SCAN+rVV10 gives Co2NiPdPt2 (P4mm, No. 99) a N(E) within ~0.2 eV of EF of 0.890 states/eV per atom, a spin polarization near the Fermi level of -65.92 % and a maximum local spin moment of 2.154 Bohr magnetons.
vdW-DF2 gives Ni2Pd3PtSi3 (Amm2, No. 38) (+1.5% biaxial strain in the (001) plane, other dimensions held) a N(E) within ~0.2 eV of EF of 0.252 states/eV per atom.